Simulation summary

| Crystal | Symmetry | Case | Theory | Remark | Result |
|---|---|---|---|---|---|
| Ag4BaSb2 | No. 166 | with the lattice vectors of SrAg4Sb2 | LDA+U+SOC | - | density of states N(E) averaged over approximately EF ± 0.2 eV 0.178 states/eV per atom |
| Na2NiO4Zn | No. 10 | uniaxial ε_[100] = +2.4%, ε⊥ = 0 | PBEsol | - | density of states N(E) averaged over approximately EF ± 0.2 eV 0.351 states/eV per atom; elastic strain energy 3.719 meV/atom; uniaxial normal stress (compression negative) 4.885 GPa |
| MnSF | P3m1 | - | r2SCAN+rVV10 | not the ground state | density of states N(E) averaged over approximately EF ± 0.2 eV 0.387 states/eV per atom; avg. Fermi velocity vF 2.510 10⁵ m/s; spin polarisation in the vicinity of the Fermi level 100 %; largest local magnetic moment (spin contribution) 3.896 Bohr magnetons |
| As3Sn | No. 25 | - | vdW-DF3-opt2 | - | density of states N(E) averaged over approximately EF ± 0.2 eV 0.431 states/eV per atom |
| AsC2Hf4Te | No. 187 | - | PBEsol | - | density of states N(E) averaged over approximately EF ± 0.2 eV 0.296 states/eV per atom; Hill-averaged shear modulus GH 113.0 GPa; Young's modulus E in the Hill approximation 277.3 GPa; elastic constant C11 285.5 GPa; elastic constant C12 90.94 GPa; elastic constant C13 114.6 GPa |
| AlV5 | No. 65 | - | HSE06 | - | density of states N(E) averaged over approximately EF ± 0.2 eV 0.571 states/eV per atom; Hill-averaged shear modulus GH 75.09 GPa; Young's modulus E in the Hill approximation 198.6 GPa; polycrystalline Poisson's ratio ν (Hill average) 0.322; polycrystalline longitudinal elastic wave velocity vl 7.021 km s⁻¹; transverse elastic wave velocity in the polycrystal 3.595 km s⁻¹ |
| PtTi | No. 63 | - | OFR2 | - | density of states N(E) averaged over approximately EF ± 0.2 eV 0.819 states/eV per atom; avg. Fermi velocity vF 2.619 10⁵ m/s |
| DyLuO4 | No. 8 | - | PBEsol | - | density of states N(E) averaged over approximately EF ± 0.2 eV 1.111 states/eV per atom; spin polarisation in the vicinity of the Fermi level -100 %; largest local magnetic moment (spin contribution) 4.831 Bohr magnetons |
| Ag3BMg | No. 194 | - | optB86b-vdW | - | density of states N(E) averaged over approximately EF ± 0.2 eV 0.172 states/eV per atom |
| CaGe2Zn2 | I4/mmm | - | vdW-DF2 | - | density of states N(E) averaged over approximately EF ± 0.2 eV 0.375 states/eV per atom |
| α-ThSi2-type Ge2La | - | +0.5% [001] uniaxial strain | r²SCAN | - | density of states N(E) averaged over approximately EF ± 0.2 eV 0.366 states/eV per atom |
| Se2Te2VZr | No. 10 | - | r2SCAN+rVV10 | - | density of states N(E) averaged over approximately EF ± 0.2 eV 0.333 states/eV per atom; spin polarisation in the vicinity of the Fermi level 51.95 %; largest local magnetic moment (spin contribution) 1.706 Bohr magnetons |